Computed values

[r2SCAN ΔSCF on r2SCAN+rVV10 geometries] InGaZnO4 (amorphous, 6.9 surface OH per nm²), surface Zn atom (bonded to 4 O; 2.6 Å below the adsorbate-free surface's top heavy atom) beside intact adsorbed ZrCl4, θ = 0.86 nm⁻² (remark: its lab check passed, but had no case like this; one small patch, and a learned potential made the glass; the surface is metastable, as it has a lower form; a bond of the surface opens): ΔBE(Zn 2p3/2) vs. the substrate peak = -0.14 eV, Zn 2p3/2 core-level shift excluding final-state screening, relative to the same line of the substrate = -0.12 eV, core-hole screening contribution to the Zn 2p3/2 BE shift relative to the substrate signal = -0.02 eV